When TlGaF6 (space group R-3) is calculated with vdW-DF-cx, the Voigt–Reuss–Hill shear modulus is 24.03 GPa, the modulus of elasticity (Hill average) is 60.53 GPa, the elastic modulus C11 is 70.97 GPa, the elastic modulus C12 is 15.91 GPa and the elastic modulus C13 is 33.49 GPa.